Simulation summary

- trigonal ordered Cd$_{0.75}$Hg$_{0.25}$Te (space group No. 156), (11$\bar{2}$0) face, 6.9 Å film: HSE06 hybrid DFT computed minimum direct energy gap 2.299 eV; vs experiment: Cd0.75Hg0.25Te (alloy, F-43m): optical gap = 1.15 eV (film, electrodeposited as x = 0.72, annealed at 300 C with Hg loss, optical absorption)